Simulation summary

orthorhombic Na2Pd3O4 (space group Immm) (+2% [001] uniaxial strain) was studied in HSE06, where its d_max from Na to its first coordination shell equals 2.353 Å and its average strain perpendicular to the loading direction equals -0.198 %.

orthorhombic NaLi2Zr3Rh3Sn3 (space group Imm2) (external pressure of 6 GPa) was studied in HSE06, where its d_max from Na to its first coordination shell equals 2.809 Å and its relative volume variation equals -4.026 %.

Within r2SCAN, monoclinic K2NaInI4 (space group P2/m) (+0.75% [010] uniaxial strain) is found to have a d_max from Na to its first coordination shell of 3.364 Å and an average strain perpendicular to the loading direction of -0.259 %.

orthorhombic CsNa2Bi (space group Pmmn) was studied in HSE06, where its d_max from Na to its first coordination shell equals 3.285 Å.

Within r2SCAN, orthorhombic NaTl3Br4 (space group Cmmm) (+2% [010] uniaxial strain) is found to have a d_max from Na to its first coordination shell of 3.159 Å and an average strain perpendicular to the loading direction of -0.278 %.

Within HSE06, monoclinic NaICl2 (space group C2/c) ((001)-plane biaxial strain: -1%) is found to have a d_max from Na to its first coordination shell of 2.979 Å and a strain along the (001) plane normal of 0.750 %.

orthorhombic Na3Li3TePo2 (space group Imm2) (+1.5% [001] uniaxial strain) was studied in r2SCAN, where its d_max from Na to its first coordination shell equals 3.674 Å and its average strain perpendicular to the loading direction equals -0.392 %.

Na2CuAg3Cl6 (space group C2) (-1.2% biaxial strain in the (100) plane) was studied in PBEsol, where its d_max from Na to its first coordination shell equals 2.669 Å and its strain along the (100) plane normal equals 1.756 %.

Within r2SCAN, monoclinic NaLa2TaO6 (space group P21/c) ((010)-plane biaxial strain: -2.4%) is found to have a d_max from Na to its first coordination shell of 2.357 Å and a strain along the (010) plane normal of 2.302 %.

Within r2SCAN, NaAl2S3I (space group Cm) (-0.75% biaxial strain in the (001) plane) is found to have a d_max from Na to its first coordination shell of 2.787 Å and a strain along the (001) plane normal of 0.526 %.

monoclinic NaLiSrBr4 (space group Cm) (external pressure of 4 GPa) was studied in HSE06, where its d_max from Na to its first coordination shell equals 2.802 Å and its relative volume variation equals -19.04 %.